Simulation summary

Crystal; Space group; Method; Result
GdSbAt6; C2; r²SCAN+rVV10; "nearest-neighbour Sb–At distance 3.11 Å; nearest-neighbour Gd–At distance 3.14 Å"
C6H7NO3; P21/m; r²SCAN+rVV10; "nearest-neighbour C–H distance 1.08 Å; nearest-neighbour C–O distance 1.22 Å; nearest-neighbour C–N distance 1.32 Å"
CaAgZnAl; F-43m; r2SCAN; "nearest-neighbour Ag–Al distance 2.92 Å; nearest-neighbour Ca–Zn distance 2.92 Å"
ReOs3; P63/mmc; r2SCAN; nearest-neighbour Re–Os distance 2.68 Å
Na2Ni(CO3)(SO4); P21/m; r²SCAN+U; "nearest-neighbour C–O distance 1.25 Å; nearest-neighbour S–O distance 1.47 Å; nearest-neighbour Ni–O distance 2.02 Å; nearest-neighbour Na–O distance 2.23 Å"
La2Pt3InSn4; P-4m2; r2SCAN; "nearest-neighbour Pt–Sn distance 2.60 Å; nearest-neighbour In–Sn distance 2.81 Å; nearest-neighbour La–Sn distance 3.46 Å"
La3Cr4AmO12; Pm; r²SCAN+U; "nearest-neighbour Cr–O distance 1.97 Å; nearest-neighbour Am–O distance 2.36 Å; nearest-neighbour La–O distance 2.42 Å"
manganic fluoride (MnF3); P42/mnm; r²SCAN+U; nearest-neighbour Mn–F distance 1.83 Å
Pt5InSb; P4/mmm; r2SCAN; "nearest-neighbour Pt–Sb distance 2.68 Å; nearest-neighbour Pt–In distance 2.84 Å; Pt–Pt nearest-neighbor distance 2.84 Å"
Tl2PdI2Cl2; Pmm2; r²SCAN+rVV10; "nearest-neighbour Pd–Cl distance 2.37 Å; nearest-neighbour Pd–I distance 2.59 Å; nearest-neighbour Tl–Cl distance 3.23 Å"
Zr2VCo3; P63/mmc; r2SCAN; "nearest-neighbour V–Co distance 2.42 Å; nearest-neighbour Zr–Co distance 2.76 Å"
Rb4ZnSb2; R-3m; r²SCAN+rVV10; "nearest-neighbour Zn–Sb distance 2.47 Å; nearest-neighbour Rb–Sb distance 3.65 Å"